ferroelectric orthorhombic hafnium oxide, substitutional silicon on the hafnium site neighboring the hydrogen interstitial, charge 0, spin 1/2, about C1 symmetry, nucleus: O with 1 Si at 1.66 Å and 2 Hf at 2.10 to 2.26 Å, 1.66 Å from the atom with the most spin / HSE06 (remark: this charge is never the stable one; the electron may be partly the host's own) / isotropic ¹⁷O hyperfine constant A_iso -38.5 MHz / axial component of the ¹⁷O hyperfine tensor, (A∥ − A_iso)/2 -8.93 MHz / atomic spin population (Voronoi partitioning) 0.052 electrons / integrated s spin density inside the atomic PAW sphere 0.004 electrons / PAW-sphere p spin population of the atom 0.039 electrons